Simulation summary

amorphous gallium zinc oxide with an atomic Ga:Zn ratio of 1:2, Zn atom (bonded to 4 O at 1.94 to 2.04 Å), quenched, defect-free, sample ID 5
functional: r2SCAN
remark: such values missed their lab check; a learned potential made the glass; the sign means little, as η is near 1
⁶⁷Zn C_Q: 14.1 MHz
asymmetry parameter η of the electric field gradient tensor: 0.94

amorphous indium zinc oxide with an atomic In:Zn ratio of 1:2, Zn atom (bonded to 4 O; 3.34 Å from the defect) at an O vacancy (charge +2; the missing O was bonded to 2 In and 2 Zn; nearest metals Zn at 2.2 Å, In at 2.5 Å, Zn at 2.6 Å, In at 2.6 Å and Zn at 3.3 Å)
functional: LAK on r2SCAN geometries
remark: such values missed their lab check; a learned potential made the glass
⁶⁷Zn C_Q: 23.3 MHz

amorphous gallium zinc oxide with an atomic Ga:Zn ratio of 1:5, Zn atom (bonded to 4 O; 3.87 Å from the defect) at an O vacancy (charge +2; the missing O was bonded to 1 Ga and 3 Zn; nearest metals Ga at 2.0 Å, Zn at 2.1 Å, Zn at 2.6 Å, Zn at 2.7 Å and Ga at 3.2 Å)
functional: HSE06 on r2SCAN geometries
remark: such values missed their lab check; a learned potential made the glass
⁶⁷Zn C_Q: 27.0 MHz

amorphous In-Ga-Zn oxide (In:Ga:Zn = 2:1:3), Zn atom (neighbours O at 1.99, 2.01 and 2.06 Å; H at 1.56 Å; nearest metal Zn at 3.03 Å; 1.56 Å from the defect) at an O vacancy holding two H (charge 0; as two H on metals; the missing O was bonded to 3 In and 1 Zn; nearest metals In at 2.0 Å, In at 2.1 Å, Zn at 2.5 Å, In at 2.6 Å and Zn at 3.2 Å)
functional: LAK on r2SCAN geometries
remark: such values missed their lab check; a learned potential made the glass
⁶⁷Zn C_Q: -24.0 MHz
asymmetry parameter η of the electric field gradient tensor: 0.86